First-principles data

## InGaZnO4 (amorphous), O atom (bonded to 2 In and 1 Zn; 3.17 Å from the defect) at an O vacancy (charge 0; the missing O was bonded to 1 In, 1 Ga and 1 Zn; nearest metals Zn at 1.6 Å, Ga at 1.9 Å, In at 1.9 Å, Ga at 2.6 Å and Ga at 3.0 Å)
LAK on r2SCAN geometries results
remark: such values missed their lab check; a learned potential made the glass
¹⁷O NMR quadrupolar coupling parameter C_Q: 5.31 MHz